First-principles data

Within PBEsol, trigonal CoNiSn2 [P-3m1] is found to have a compression modulus of 134 GPa.